According to r2SCAN meta-GGA, MnNiS2 in P-4m2 has a reflectance (589 nm) of 41.74 %, a refractive index n (λ = 589 nm) of 2.522, an optical extinction coefficient at a wavelength of 589 nm of 2.216, a refractive index n (λ = 193 nm) of 1.940 and an optical extinction coefficient at a wavelength of 193 nm of 1.604.

According to r2SCAN meta-GGA, Nb2Pd in I4/mcm has a reflectance (589 nm) of 63.61 %, a refractive index n (λ = 589 nm) of 3.287, a refractive index n (λ = 193 nm) of 1.151 and an optical extinction coefficient at a wavelength of 193 nm of 2.193.

According to r2SCAN meta-GGA, V2Ru4ZnSi in P4/mmm (1 + 1 superlattice) has a reflectance (589 nm) of 64.14 %, a refractive index n (λ = 193 nm) of 1.281 and an optical extinction coefficient at a wavelength of 193 nm of 2.329.

At the OFR2 level, inverse Heusler Fe2CoGe shows a reflectance (589 nm) of 64.66 %, a refractive index n (λ = 589 nm) of 2.803, an optical extinction coefficient at a wavelength of 589 nm of 4.155, a refractive index n (λ = 193 nm) of 2.177 and an optical extinction coefficient at a wavelength of 193 nm of 2.026.

In experiments on LaAlO3 (phase not stated), the refractive index is 4.98 (at 299792 nm, at 1 THz). According to evGW0@r²SCAN, cubic LaAlO3 has a reflectance (589 nm) of 11.47 %, a refractive index n (λ = 589 nm) of 2.024 and an optical extinction coefficient at a wavelength of 589 nm of 0.000.

At the GGA-PBEsol level, W6SnPb in Pm-3 (1 + 1 superlattice) shows a reflectance (589 nm) of 54.36 %, a refractive index n (λ = 589 nm) of 4.195, a refractive index n (λ = 193 nm) of 1.820 and an optical extinction coefficient at a wavelength of 193 nm of 2.220.

According to HSE06 hybrid DFT, ordered Cu2GeTe0.5S0.5Se2 in Cm (2 + 2 superlattice) has a reflectance (589 nm) of 36.20 %, a refractive index n (λ = 589 nm) of 3.553, an optical extinction coefficient at a wavelength of 589 nm of 1.243, a refractive index n (λ = 193 nm) of 2.265 and an optical extinction coefficient at a wavelength of 193 nm of 1.482.

According to GGA-PBEsol, ordered Cr4In0.5Ga0.5 in P4/n (2 + 2 superlattice) has a reflectance (589 nm) of 63.06 %, a refractive index n (λ = 589 nm) of 4.672, a refractive index n (λ = 193 nm) of 1.630 and an optical extinction coefficient at a wavelength of 193 nm of 2.231.

According to GGA-PBEsol, PtMg3 in Pm-3m has a reflectance (589 nm) of 83.14 %, a refractive index n (λ = 589 nm) of 0.810 and an optical extinction coefficient at a wavelength of 193 nm of 1.466.

At the TPSS level, Th2CuAgP2O2 in P-4m2 shows a reflectance (589 nm) of 45.39 %, a refractive index n (λ = 589 nm) of 4.455, an optical extinction coefficient at a wavelength of 589 nm of 1.696, a refractive index n (λ = 193 nm) of 2.185 and an optical extinction coefficient at a wavelength of 193 nm of 1.775.

At the WC level, ordered Sc0.25Ga0.25In0.25Al0.25N in Pm (1 + 1 superlattice) shows a reflectance (589 nm) of 21.61 %, a refractive index n (λ = 589 nm) of 2.730, an optical extinction coefficient at a wavelength of 589 nm of 0.130, a refractive index n (λ = 193 nm) of 2.022 and an optical extinction coefficient at a wavelength of 193 nm of 1.691.

According to HSE06 hybrid DFT, YScC3N6 in P21/m (2 + 2 superlattice) has a reflectance (589 nm) of 14.45 %, a refractive index n (λ = 589 nm) of 2.227, an optical extinction coefficient at a wavelength of 589 nm of 0.000, a refractive index n (λ = 193 nm) of 2.308 and an optical extinction coefficient at a wavelength of 193 nm of 1.526.